DFT results

Within hybrid DFT (HSE06), H interstitial near the amorphous Al<sub>2</sub>O<sub>3</sub>/amorphous InGaZnO<sub>4</sub> interface (5.2 Å inside a-Al<sub>2</sub>O<sub>3</sub> from interface 2, coordinated by 1 O (q = +1) or 3 Al (q = -1)) (remark: one site in one model; a metastable level; its depth differs with its charge; this method missed its lab check) is found to have a transition level above valence band of amorphous InGaZnO4 (0/-1) of 2.15 eV, a transition level below conduction band of amorphous InGaZnO4 (0/-1) of 0.48 eV, a transition level above valence band of amorphous Al2O3 (0/-1) of 1.83 eV and a transition level below conduction band of amorphous Al2O3 (0/-1) of 3.60 eV.
O interstitial near the amorphous SiO<sub>2</sub>/amorphous InGaZnO<sub>4</sub> interface (3.2 Å into the amorphous InGaZnO4 from interface 2, bonded to 2 In + 1 O at charge +1, bonded to 3 In + 1 Zn at charge -2) was studied in TASK (remark: one site in one model; a metastable level in HSE06; the glass itself may hold the carrier; includes a wider rearrangement of the stack; the same calculation in HSE06 missed its lab check), where its transition level above valence band of amorphous InGaZnO4 (0/-1) equals 2.06 eV.